Computed values

Crystal; Space group; System; Theory; Result; measured
ordered Ta0.5Nb0.5MoC; P3m1; P3m1 atomic arrangement with 10% mixed pairs; LDA; "density 10.58 g/cm³; mean distance to the nearest neighbour 2.125 Å; lattice constant a 3.062 Å; lattice constant c 18.93 Å"; -
ZrSiO4 (zirconium(IV) silicate); P2; -; PBEsol; "density 3.007 g/cm³; mean distance to the nearest neighbour 1.715 Å; lattice constant a 5.605 Å; lattice constant b 5.799 Å; lattice constant c 9.470 Å; β of the conventional cell 99.44 °"; ZrSiO4 (phase not stated): density = 4.56 g/cm³ (tetragonal)
SrZrO3 (strontium zirconium trioxide); P4mm; -; PBEsol; "density 5.306 g/cm³; mean distance to the nearest neighbour 2.165 Å; lattice constant a 4.118 Å; lattice constant c 4.187 Å; mean distance from the Zr site to its 6 nearest neighbours 2.077 Å"; SrZrO3 (Pnma): density = 5.45 g/cm³
ordered Hf0.5Zr0.5Se2; Pmmn; -; PBE; "density 6.731 g/cm³; mean distance to the nearest neighbour 2.685 Å; lattice constant a 4.629 Å; lattice constant b 4.630 Å; lattice constant c 13.48 Å; mean distance from the Se site to its 2 nearest neighbours 2.685 Å"; -
AgTi3Se6; P-3m1; -; PBE+D3(BJ); "density 5.993 g/cm³; mean distance to the nearest neighbour 2.575 Å; lattice constant a 3.525 Å; lattice constant c 18.68 Å; mean distance from the Ag site to its 6 nearest neighbours 2.805 Å"; -
W4S5Se3; Cm; Cm order with 35% unlike pairs; r²SCAN+D3(BJ); "density 8.285 g/cm³; mean distance to the nearest neighbour 2.436 Å; lattice constant a 25.96 Å; lattice constant b 3.216 Å; lattice constant c 5.568 Å; β of the conventional cell 102.4 °"; -
ZnMnF4; P4/mmm; -; PBE; "density 4.756 g/cm³; mean distance to the nearest neighbour 2.223 Å; lattice constant a 3.642 Å; lattice constant c 5.167 Å; mean distance from the Zn site to its 8 nearest neighbours 2.217 Å"; -
zhangpeishanite (BaFCl); -; -; PBE; "density 4.367 g/cm³; mean distance to the nearest neighbour 2.876 Å; lattice constant a 4.452 Å; lattice constant c 7.357 Å; mean distance from the Ba site to its 4 nearest neighbours 2.689 Å"; density = 4.51 g/cm³ (tetragonal, 291 K), a = 4.38, c = 7.23 Å (E01 type, X-ray diffraction)
La2NiP2Se; P-6m2; -; PBEsol; "density 4.476 g/cm³; mean distance to the nearest neighbour 2.519 Å; lattice constant a 4.425 Å; lattice constant c 10.44 Å; mean distance from the Ni site to its 2 nearest neighbours 2.094 Å"; -
LiAg7; Fm-3m; under uniaxial strain of -1.6% in the [110] direction; LDA; "density 10.09 g/cm³; mean distance to the nearest neighbour 2.769 Å; shortest distance from Ag to its first shell of neighbours 2.769 Å; longest distance from Ag to its first shell of neighbours 2.820 Å; mean transverse strain 0.549 %"; -
AgMnSi; F-43m; -; PBE; "density 5.847 g/cm³; mean distance to the nearest neighbour 2.602 Å; lattice constant a 6.008 Å; mean distance from the Ag site to its 8 nearest neighbours 2.602 Å"; -
Ni3Zn; Pm-3m; -; PBEsol; "density 9.172 g/cm³; mean distance to the nearest neighbour 2.491 Å; lattice constant a 3.523 Å; mean distance from the Ni site to its 12 nearest neighbours 2.491 Å"; -
B1 lead monoselenide; -; -; PBEsol; "density 8.365 g/cm³; mean distance to the nearest neighbour 3.051 Å; lattice constant a 6.102 Å; mean distance from the Pb site to its 6 nearest neighbours 3.051 Å"; density = 8.15 g/cm³ (cubic), a = 6.12 Å (cF8)
MoIrGe2; P21; -; r2SCAN; "density 11.84 g/cm³; mean distance to the nearest neighbour 2.474 Å; lattice constant a 4.934 Å; lattice constant b 4.841 Å; lattice constant c 5.090 Å; β of the conventional cell 90.05 °"; -
pyrochlore Lu2Zr2O7; -; -; PBEsol; "density 7.696 g/cm³; mean distance to the nearest neighbour 2.119 Å; lattice constant a 10.36 Å; mean distance from the Zr site to its 6 nearest neighbours 2.072 Å"; -
Pb2HfNbO6; Pmm2; -; PBEsol; "density 9.464 g/cm³; mean distance to the nearest neighbour 2.122 Å; lattice constant a 4.087 Å; lattice constant b 8.193 Å; lattice constant c 4.096 Å; mean distance from the Nb site to its 5 nearest neighbours 2.024 Å"; -
WZ aluminium arsenide; -; -; PBE; "density 3.594 g/cm³; mean distance to the nearest neighbour 2.479 Å; lattice constant a 4.044 Å; lattice constant c 6.648 Å; shortest distance from Al to another atom 2.479 Å"; AlAs (F-43m): density = 3.79 g/cm³ (298 K)
K3Mo2OBr10; I4/mmm; -; PBEsol; "density 3.858 g/cm³; mean distance to the nearest neighbour 2.587 Å; lattice constant a 7.300 Å; lattice constant c 18.16 Å; mean distance from the Mo site to its first shell of neighbours 1.845 Å"; -
CrVO3; R-3; -; PBE; "density 5.053 g/cm³; mean distance to the nearest neighbour 1.978 Å; lattice constant a 4.997 Å; lattice constant c 13.76 Å; mean distance from the V site to its 3 nearest neighbours 1.987 Å"; -
ordered In0.125Al0.875N; P3m1; -; PBEsol; "density 3.907 g/cm³; mean distance to the nearest neighbour 1.905 Å; lattice constant a 3.159 Å; lattice constant c 20.45 Å; mean distance from the In site to its 4 nearest neighbours 2.089 Å"; -
SrLaFeO4; Cmcm; -; PBE; "density 6.061 g/cm³; mean distance to the nearest neighbour 2.138 Å; lattice constant a 5.367 Å; lattice constant b 13.15 Å; lattice constant c 5.379 Å; mean distance from the Fe site to its 6 nearest neighbours 2.026 Å"; -
In4PAs3; Pmm2; -; PBEsol; "density 5.391 g/cm³; mean distance to the nearest neighbour 2.595 Å; lattice constant a 4.271 Å; lattice constant b 8.554 Å; lattice constant c 6.028 Å; mean distance from the In site to its 4 nearest neighbours 2.615 Å"; -
ordered In0.75Ga0.25S; P3m1; -; PBE+D3(BJ); "density 4.516 g/cm³; mean distance to the nearest neighbour 2.489 Å; lattice constant a 3.802 Å; lattice constant c 31.86 Å; mean distance from the S site to its 3 nearest neighbours 2.489 Å"; -
TaSbO5; Pmmm; -; PBEsol; "density 6.613 g/cm³; mean distance to the nearest neighbour 1.935 Å; lattice constant a 3.835 Å; lattice constant b 3.841 Å; lattice constant c 13.05 Å"; -